r²SCAN ΔSCF on r²SCAN+rVV10 geometries gives a C atom (in a molecule with no bond to the surface; bonded to O and Co; one of 6 alike) of intact adsorbed dicobalt hexacarbonyl tert-butylacetylene on (0001)-oriented β-Si₃N₄ with surface concentrations of 6.0 × 10¹⁴ NH₂/cm² and 6.0 × 10¹⁴ NH/cm² (surface coverage 0.67 nm⁻²) (remark: not checked against measurements) an initial-state part of the C 1s shift (relative to C bonded to O and Co in gaseous CCTBA, a mean over 6 such atoms) of -0.24 eV.

DD-PBE0 on HSE06 geometries predicts that a defect pair of a boron substitutional on magnesium and an aluminum substitutional on magnesium (B_Mg–Al_Mg) in magnesia (space group No. 225) (charge +1, spin 1/2, about Cs symmetry, nucleus: O with 1 B at 1.53 Å and 5 Mg at 2.09 to 2.39 Å, 1.53 Å from the atom with the most spin, mean of 2 alike) has an isotropic hyperfine interaction with the oxygen-17 nucleus of -62.1 MHz, a uniaxial hyperfine constant b of the oxygen-17 nucleus (A∥ = a + 2b) of -6.53 MHz, a nuclear quadrupole coupling constant of ¹⁷O of -4.26 MHz and a local spin population from Voronoi analysis of 0.046 electrons.

r²SCAN+rVV10 predicts that a shorted capacitor of wurtzite Al0.67Sc0.33N (0001) between Mo(110) electrodes (8 cation planes thick, ordered alloy with zigzag chains of the rarer cation, bcc Mo strained to fit the film, single domain, with Ti in place of the metal of the electrode's first plane at its top interface, polarized toward the top interface) (remark: not checked against measurements; an interface reacted) has a P_⊥(mid-film)/P_⊥(bulk) of 100 %.

r²SCAN+rVV10//rev-vdW-DF2 gives Ni(CH₂CHCH₂)₂* → Ni(CH₂CHCH₂)(CH₂CHCH)* + H* on the Ni-terminated (100) surface of δ-Ni₂Si (b < a < c setting) with 2.9 CH₂CHCH₂/nm² preadsorbed (surface cell area 1.05 nm²) (remark: the same calculation in rev-vdW-DF2 missed its lab check on clean surfaces' barriers; the layer rearranges into a higher form than its reference, and a lower one may exist; it binds differently on the clean surface) a ΔE_TS relative to the clean surface (gas-phase reference for both) of 2.28 eV.

DD-PBE0 on HSE06 geometries gives a defect pair of an oxygen monovacancy and a chlorine substitutional on oxygen (V_O–Cl_O) in monoclinic zirconium oxide (charge 0, spin 1/2, on the O site with 3 Zr at a mean 2.09 Å and the O site with 3 Zr at a mean 2.09 Å, about C1 symmetry, nucleus: Zr with 6 O at 2.03 to 2.32 Å, 4.01 Å from the atom with the most spin) a local spin population from Voronoi analysis of -0.045 electrons.

r²SCAN+rVV10 predicts that a free-standing (010) film of 6 cation layers cut from polar orthorhombic (Pca21) Hf0.5Zr0.5O2 (polar axis c, Hf and Zr in alternate planes, 2×1 cell, bare, doped with 2 Gd for Hf and 1 O vacancy per 53 Å² cell, dopants in the middle layers) (remark: not checked against measurements; the doped film is only metastable) has a mean change on doping in the bond vectors of cation layer 1, counted from the surface, mean of both faces of 0.16 Å, a mean change on doping in the bond vectors of cation layer 2, counted from the surface, mean of both faces of 0.42 Å and a mean change on doping in the bond vectors of cation layer 3, counted from the surface, mean of both faces of 0.34 Å.

r²SCAN with semicore states gives a Ga atom (bonded to 4 O at 1.80 to 1.86 Å) in amorphous indium gallium oxide with an atomic In:Ga ratio of 1:5 (quenched, defect-free, sample ID 3) (remark: such values missed their lab check; a learned potential made the glass) a ⁷¹Ga quadrupolar coupling constant C_Q of 11.5 MHz.

harmonic transition-state theory on RPBE//rev-vdW-DF2 predicts that CH₃OH* to CH₃* + OH* conversion on a cymene-precovered Ru(0001) surface (0.6 cymene per nm²) (1.59 nm² cell, cymene: p-cymene) has a lg(k_fwd/s⁻¹) at 200 °C of -5.1, a lg(k_fwd/s⁻¹) at 300 °C of -1.8, a lg(k_fwd/s⁻¹) at 400 °C of 0.5, a log10 of the reverse rate constant in s⁻¹ at 300 °C, per site at unit coverages of -6.8 and a base-10 logarithm of the reaction probability per incident gas molecule at 300 °C, if not blocked by the layer of -18.5.

RPBE//rev-vdW-DF2 gives the loss of one H atom from adsorbed CCHNH₂ to the Co/Si-terminated CoSi₂(110) surface, leaving CCHNH* and H* a reaction barrier measured from the adsorbed reactant of 1.28 eV.

HISS gives a defect pair of hydrogen in an interstitial position and an oxygen monovacancy (Hᵢ–V_O) in quartz (silicon dioxide) (space group No. 154) (net spin moment: 0 μB for charge +1, 1 μB for charge 0) (remark: one charge is never the lowest (negative U); one vibration describes it poorly; such values missed their lab check) an electron–phonon coupling strength (Huang–Rhys factor) in charge state +1, from the geometry of charge state 0 of 86, a ħΩ (charge +1, +1/0 configuration coordinate) of 33 meV, a ħΩ (charge 0, +1/0 configuration coordinate) of 18 meV and a 0 K emission peak width (FWHM) for capture of a VBM hole by the 0 charge state of 0.55 eV.

HISS gives a scandium substitutional on hafnium (Sc_Hf) in zircon-type hafnium orthosilicate (net spin moment: 2 μB for charge +1, 1 μB for charge 0) (remark: the same atoms are lower as another defect; a real capture probably passes through an excited state; from an extrapolated curve; such barriers missed their lab check, and real ones can be far lower) a nonradiative hole capture barrier in the Marcus approximation, charge state 0 before capture of 0.11 eV.

DLPNO-CCSD(T)/CBS//B3LYP-D4 plus ωB97M-V/SMD solvation predicts that the aqueous reaction H14N6Si4 (SMILES N[Si]1(N)N[SiH2]N[SiH2]N[SiH2]N1) + H2O → Si(OH)(NH2)2(NHSiH2NHSiH2NHSiH2NH2) (pure water as a continuum only, non-dissociated solutes at 1 mol/L) (remark: checked against only a few measurements) has a ΔG_rxn at 25 °C of -14.0 kJ/mol.

rev-vdW-DF2//r²SCAN+rVV10 predicts that the ligand transfer F* + SiCl4 → Cl* + SiFCl3, which hands Cl to a top Al atom (originally bonded to 5 F; already with 1 Cl in place of as many F) on fivefold-coordinated site on the α-AlF₃ (011̄2) surface (1.92 nm² surface cell) (remark: r2SCAN+rVV10 missed its lab check on barriers; other bonds change too; the barrier may be largely the molecule's release from another site) has an activation barrier relative to the adsorbed state of 0.62 eV, a transition-state energy relative to the separated reactants of 0.10 eV and a reverse reaction barrier with the products still adsorbed of 0.11 eV.

LAK on r²SCAN geometries gives an O atom (neighbours Ga at 1.84 Å (which has 3 O), Ga at 1.84 Å (4 O), Ga at 1.92 Å (5 O); 3.07 Å from the defect) at an O vacancy (charge +1; the missing O was bonded to 2 Ga and 1 Zn; nearest metals Ga at 1.6 Å, Ga at 2.0 Å, Zn at 2.4 Å, Zn at 3.1 Å and Zn at 3.2 Å) in amorphous gallium zinc oxide with an atomic Ga:Zn ratio of 1:1 (remark: not checked against measurements; a learned potential made the glass; this form is never the stable one in HSE06) a Fermi contact coupling A_iso of ¹⁷O of -49.2 MHz, a ¹⁷O hyperfine principal value (smallest in magnitude) of -37.3 MHz, an intermediate-magnitude principal value of the ¹⁷O hyperfine tensor of -37.8 MHz and a ¹⁷O hyperfine principal value (largest in magnitude) of -72.5 MHz.

HSE06 on r²SCAN geometries gives a Zn atom (bonded to 4 O; 3.91 Å from the defect) at an O vacancy holding two H (charge +2; as one H on metal and a hydroxyl; the missing O was bonded to 4 Zn; nearest metals Zn at 1.9 Å, Zn at 1.9 Å, Zn at 2.3 Å, Zn at 2.9 Å and Zn at 3.1 Å) in amorphous gallium zinc oxide with an atomic Ga:Zn ratio of 1:5 (remark: such values missed their lab check; a learned potential made the glass) a QCC C_Q for Zn-67 of -29.1 MHz.

DFT-PBEsol gives calcium-doped o-Hf₀.₇₅Zr₀.₂₅O₂ (Pbcn), dopant content 3.12% of cation sites, compensating oxygen-vacancy content 1.56% of oxygen sites (zero external stress, random alloy modelled by one Hf₂₃Zr₈CaO₆₃ SQS) (remark: not checked against measurements) an E − E_Pca2_1 of 90.7 meV per formula unit.